First-principles data

At the r2SCAN meta-GGA level, LiBiTiSnO6 [R3] ((1+1) SL) shows a direction-averaged hole mass mh (harmonic mean) of 1.463 m₀.

At the PBE+D3(BJ) level, a 2D sheet of zirconium monochloride (ZrCl) (bilayer, 180° twist, Cl on top of Zr) shows a vacuum work function of 3.84 eV.

At the rVV10 level, a sheet of C (two layers, parallel, C over a hollow) shows a binding energy per unit area between the two layers of 0.367 J m-2.

According to PBE+D3(BJ), a sheet of BiSbSTe2 (two layers, turned 180°, Te over Te) (remark: doubtful) has an E_vac − E_VBM of 4.91 eV.